1. hydroxylated α-Al2O3(0001) slab carrying 15.3 bridging OH groups per square nanometer of surface, C atom (in C4H10AlO4; bonded to 3 H and O) of the adsorbed product of the step O-AlMe(OiPr)* + O3 → O-Al(OiPr)(OOOMe)* (earlier: AlMe2(OiPr) monomer binds at O-H and loses Me as CH4), adsorbate coverage of 0.73 per nm²: r2SCAN on r2SCAN+rVV10 geometries (remark: the product may have lower forms) ground-state QTAIM charge of C 0.51 e, Bader charge of C with the core hole (hole charge included) -0.59 e, increase in the adsorbate's Bader electron population with the core hole (an overestimate of the charge transfer) 0.07
2. pristine Mo(110), C atom (bonded to H and 2 C, and to 2 Mo of the surface; C-C 1.48 to 1.52 Å, C-surface Mo 2.24 to 2.61 Å) of intact adsorbed CoCp2, adsorbate coverage of 0.89 per nm²: r2SCAN on r2SCAN+rVV10 geometries (remark: partly dissociated, with a bond stretched by over 18%) ground-state QTAIM charge of C -0.35 e, Bader charge of C with the core hole (hole charge included) -1.19 e, increase in the adsorbate's Bader electron population with the core hole (an overestimate of the charge transfer) 0.86
3. bare C54-TiSi2(001), C atom (bonded to H and C, and to Si and Ti of the surface; one of 2 alike) of intact adsorbed C2H2, coverage 0.64 per nm²: r2SCAN on r2SCAN+rVV10 geometries (remark: the thin slab distorts; the surface is metastable, as it has a lower form) ground-state QTAIM charge of C -0.91 e, Bader charge of C with the core hole (hole charge included) -1.57 e, increase in the adsorbate's Bader electron population with the core hole (an overestimate of the charge transfer) 0.79
4. bare, unpassivated NiSi(010) (space group No. 62, Pnma setting, b shortest), C atom (bonded to H and 2 C; one of 2 alike) of intact adsorbed CoCp2, adsorbate coverage of 0.89 per nm²: r2SCAN on r2SCAN+rVV10 geometries (remark: the thin slab distorts; the surface is metastable, as it has a lower form; partly dissociated, with a bond stretched by over 18%; a bond of the surface opens) ground-state QTAIM charge of C -0.04 e, Bader charge of C with the core hole (hole charge included) -1.25 e, increase in the adsorbate's Bader electron population with the core hole (an overestimate of the charge transfer) 0.71, full span of initial-state C 1s XPS shifts within the set of like atoms (highest − lowest) 0.26 eV
5. hydroxyl-terminated monoclinic HfO2 (-111) (terminal OH: 2.3 nm⁻², bridging OH: 2.3 nm⁻², H2O: 2.3 nm⁻²), C atom (bonded to 2 H, N and C; one of 4 alike) of intact adsorbed Hf(NEtMe)4, adsorbate coverage of 0.76 per nm²: r2SCAN on r2SCAN+rVV10 geometries (remark: at best metastable, as a reacted form is lower; a bond of the surface opens) ground-state QTAIM charge of C 0.39 e, Bader charge of C with the core hole (hole charge included) -0.74 e, increase in the adsorbate's Bader electron population with the core hole (an overestimate of the charge transfer) 0.08, full span of initial-state C 1s XPS shifts within the set of like atoms (highest − lowest) 0.43 eV
6. 4H-CSi (P63mc), C_Si-As_Si complex, 4H polytype, charge +1, on the Si site with 4 C at 1.88 to 1.89 Å, atom: C with 4 C at 1.67 to 1.68 Å, part of the defect: r²SCAN C Bader charge q (ground state) 0.10 e
7. distorted, bare (100) slab of cubic TaN, C atom (bonded to 3 H and Al) of intact adsorbed AlMe2Cl, adsorbate coverage of 0.65 per nm²: r2SCAN on r2SCAN+rVV10 geometries (remark: the thin slab distorts; the surface is metastable, as it has a lower form) ground-state QTAIM charge of C -0.68 e
8. fluorinated anatase TiO2(101), with 5.2 terminal F and 5.2 bridging F per nm², C atom (bonded to H, O and 2 C) of intact adsorbed iPrOH, coverage 0.86 per nm²: r2SCAN on r2SCAN+rVV10 geometries ground-state QTAIM charge of C 0.39 e, Bader charge of C with the core hole (hole charge included) -0.60 e, increase in the adsorbate's Bader electron population with the core hole (an overestimate of the charge transfer) 0.14